First-principles data

r²SCAN predicts that Zr at the Σ5 (001) twist grain boundary in bcc Mo (substituting on the most compressed Mo site, one solute atom per 0.99 nm²) (remark: this method missed its lab check) has a segregation energy ΔE_seg from a bulk Mo substitutional site (negative if bound) of 0.27 eV.